LAK run on Sc2Co in No. 140 (remark: in its own antiferromagnetic order) finished: magnetic moment = 0.00 μB per atom
RPBE run on skutterudite EuRu4Sb12 finished: magnetic moment = 0.38 μB per atom; vs measured: saturation moment per atom = 0.429 μB (filled skutterudite, single crystal, printed per Eu)